Crystal	Method	Result
Ti(cyclo[CCHCHCHCH])(CH3)2Cp adsorbed on Al-terminated Al3Ti(110)	rev-vdW-DF2	shortest C-Al distance (adsorbate C, surface Al) 2.05 angstrom; max. Ti-C bond length (adsorbate) 2.44 angstrom; length of the longest C-C bond within the adsorbed species 1.46 angstrom
CH3NCH* on Al-terminated θ-CuAl2(001)	rev-vdW-DF2	shortest C-Al distance (adsorbate C, surface Al) 2.02 angstrom; shortest N-Al distance (adsorbate N, surface Al) 1.87 angstrom; max. C-H bond length (adsorbate) 1.11 angstrom; max. C-N bond length (adsorbate) 1.45 angstrom
CHNH on Al-terminated RuAl(100)	rev-vdW-DF2	shortest C-Al distance (adsorbate C, surface Al) 2.05 angstrom; shortest N-Al distance (adsorbate N, surface Al) 2.00 angstrom; adsorbate C–H bond length 1.11 angstrom; adsorbate C–N bond length 1.31 angstrom; adsorbate N–H bond length 1.03 angstrom